EV93 predicts that the (010) surface of Sc2S2Te (Immm) (5.1 Å film) has an E_vac − E_VBM of 5.29 eV. r²SCAN+D3(BJ)-ATM gives a sheet of Ga6Se5S (remark: doubtful) an E_vac − E_VBM of 6.12 eV.